Computed values

Task: estimate the r²SCAN+rVV10 result for tetragonal GaB4As5 (I-4m2).
Answer: energy of formation -0.07 eV per atom

Task: estimate the DFT (r2SCAN) result for Rh2TiIn (C2/m).
Answer: energy of formation -0.73 eV per atom

Task: estimate the r²SCAN+rVV10 result for CrVO4-type InPO4.
Answer: energy of formation -2.30 eV per atom

Q: What does r²SCAN+U give for monoclinic KLi8CuCo5Si5O20 (Cc)?
A: The energy of formation is -2.32 eV per atom.

Q: What does r²SCAN+rVV10 give for hexagonal KTiW3Si8N16 (P-6m2)?
A: The energy of formation is -1.21 eV per atom.

Task: estimate the DFT (r2SCAN) result for monoclinic Mg2FeTi3N6 (C2/m).
Answer: energy of formation -1.37 eV per atom

Task: estimate the PBE0 result for BaCa(O2)2 (P-1) (no spin).
Answer: energy of formation -1.93 eV per atom

Q: What does DFT (r2SCAN) give for orthorhombic Hf5B6 (Cmmm)?
A: The energy of formation is -0.86 eV per atom.

Q: What does DFT (r2SCAN) give for triclinic Sn5V6O24 (P1)?
A: The energy of formation is -2.19 eV per atom.

Q: What does DFT (r2SCAN) give for monoclinic Na5SrGeSb5(PO4)12 (P2/m)?
A: The energy of formation is -2.19 eV per atom.

Task: estimate the DFT (r2SCAN) result for tetragonal Ru2TlAs2 (I4/mmm).
Answer: energy of formation -0.16 eV per atom

Task: estimate the DFT-PBEsol result for triclinic Sr15AcCr15AtO64 (P1).
Answer: energy of formation -2.39 eV per atom

Task: estimate the DFT (r2SCAN) result for tetragonal Zr3Ru2Ag2 (I4/mmm).
Answer: energy of formation -0.39 eV per atom

Task: estimate the DFT (r2SCAN) result for orthorhombic FeNi2 (Cmcm).
Answer: energy of formation -0.07 eV per atom

Q: What does DFT (r2SCAN) give for cubic LaPd3S4 (Pm-3n)?
A: The energy of formation is -1.12 eV per atom.

Q: What does r²SCAN+rVV10 give for orthorhombic TeO3 (Pnma)?
A: The energy of formation is -1.02 eV per atom.
Measurements on TeO3 (R-3c) find a formation enthalpy of -348 kJ/mol (298 K).

Task: estimate the DFT (r2SCAN) result for Mn3SnSb (C2/m).
Answer: energy of formation -0.04 eV per atom

Q: What does DFT (r2SCAN) give for tetragonal MnGaN2 (I-42d)?
A: The energy of formation is -0.43 eV per atom.

Q: What does r²SCAN+rVV10 give for cubic ordered ScSb0.25As0.75 (Pm-3m)?
A: The energy of formation is -1.44 eV per atom.

Task: estimate the r²SCAN+rVV10 result for cubic ordered InAs0.25P0.75 (P-43m).
Answer: energy of formation -0.35 eV per atom

Task: estimate the SCAN result for orthorhombic Nd4SnBiON (Pmn2_1).
Answer: energy of formation -1.61 eV per atom

Q: What does DFT (r2SCAN) give for orthorhombic Pd30Zn4As (Pmmm)?
A: The energy of formation is -0.21 eV per atom.

Task: estimate the DFT (r2SCAN) result for trigonal BaLa6Hf14N21 (P-3).
Answer: energy of formation -1.80 eV per atom

Task: estimate the r²SCAN+D4 result for monoclinic Li3Zr2Ir4Te12 (P2/m).
Answer: energy of formation -0.69 eV per atom